DFT results

## YScAu₂Ge₂ [P3m1, trigonal], ε_biax = +1.6% in the (0001) plane
HSE06 results
computed band-gap energy: 0.00 eV